{"compound": "Cs2PdClBr3", "space_group": "Amm2, no. 38", "method": "SevenNet-0 (machine-learned potential)", "volume [Å³ per atom]": 43.4}
{"compound": "Pb4CdTe3Se2", "space_group": "C2/m, no. 12", "method": "r2SCAN", "volume [Å³ per atom]": 31.5}